Simulation summary

We ran r²SCAN on Mg8Ga3Sn2 [Cmmm, no. 65] and found that its L* (CIELAB colour) is 83, its a* value is 0.00, its CIELAB b* is -3 and its CIELAB chroma C* is 3.

When HfPt2Au [Pmmn] is calculated with r²SCAN, the DOS at EF is 0.35 per eV per atom.

We ran r²SCAN on Sc2TaAg [P4/mmm, no. 123] and found that its density of states at the Fermi energy including spin-orbit interaction is 0.97 per eV per atom.

We ran r2SCAN+rVV10 on Cs2LiGdAt6 [Fm-3m, no. 225] and found that its splitting between the top valence band and the next same-spin band is 0.00 eV.

We ran r²SCAN on CaHfAsP [R3m, no. 160] and found that its Hf 5d PDOS per atom integrated over occupied states is 2.8, its As 4s PDOS per atom integrated over occupied states is 1.6, its arsenic 4s band centre (filled states only, Fermi level at zero) is -10.61 eV, its As 4p PDOS per atom integrated over occupied states is 4.3, its arsenic 4p band centre (filled states only, Fermi level at zero) is -2.47 eV and its P 3p PDOS per atom integrated over occupied states is 4.3.

When YCu2ScO2Se2 [P4mm, no. 99] is calculated with r²SCAN, the E(VB) − E(VB−1) is 0.00 eV.

When antiperovskite Fe3PtN is calculated with r²SCAN, the Fe–N nearest-neighbor distance is 1.92 Å and the Fe–Pt nearest-neighbor distance is 2.72 Å.

We ran r2SCAN+rVV10 on C4H6N2O [Fdd2, no. 43] and found that its E(VB) − E(VB−1) is 0.15 eV.

When TlOF [Pnma] is calculated with r2SCAN shifted to the HSE06 gap, the refractive index n along [100] at λ = 589 nm is 2.42, the refractive index along the b axis at 589 nm is 2.47 and the nc(589 nm) is 2.37.

We ran r2SCAN shifted to the HSE06 gap on Ba4GaNbO8 [P21/c] and found that its photon energy at which the direct absorption coefficient reaches 1 μm⁻¹ is 4.90 eV, its calculated onset energy in excess of the band gap Eg is 0.21 eV, its photon energy at which the direct absorption coefficient reaches 10 μm⁻¹ is 5.24 eV, its 589 nm absorption coefficient due to k-conserving transitions is 0.00 per μm and its theoretical maximum power conversion efficiency of a 0.5 μm thick solar cell from direct absorption is 0.0 %.

When C15H12N4O2 [P-1, no. 2] is calculated with r2SCAN+rVV10 shifted to the HSE06 gap, the n(0) is 1.98, the optical permittivity ε_opt is 3.93, the refractive index n (λ = 589 nm) is 2.17, the static electronic birefringence is 0.827, the optical anisotropy Δn (589 nm) is 1.181 and the photon energy at which the direct absorption coefficient reaches 1 μm⁻¹ is 2.86 eV.

When Na3LuSi2O7 [P6_3/m, no. 176] is calculated with r²SCAN, the O 2p PDOS per atom integrated over occupied states is 5.2 and the barycentre of the filled part of the O 2p band referenced to the valence band edge Ev is -2.08 eV.

When C30H32N2O2S2Si2 [P-1, no. 2] is calculated with r2SCAN+rVV10 shifted to the HSE06 gap, the n(589 nm) at 31° from c is 1.56, the index of refraction at 589 nm along a principal axis tilted 51° from a is 2.11 and the real part of the refractive index at 589 nm with the electric field 29° off the b axis is 2.65.

We ran r²SCAN on orthorhombic Sr2Ge [Pnma, no. 62] and found that its elastic stiffness constant C11 is 46.0 GPa, its elastic stiffness constant C12 is 16.2 GPa, its elastic stiffness constant C13 is 17.9 GPa, its elastic stiffness constant C22 is 57.0 GPa, its elastic stiffness constant C23 is 22.8 GPa and its elastic stiffness constant C33 is 55.5 GPa.

We ran r2SCAN+U on Ce4MgTi3O12 [P-1, no. 2] and found that its net spin moment is 0.30 μB per atom.

We ran r2SCAN+U on Ag7CoF12 [P-1, no. 2] and found that its elastic stiffness constant C45 is -0.8 GPa, its elastic stiffness constant C46 is 0.4 GPa and its elastic stiffness constant C56 is 2.2 GPa.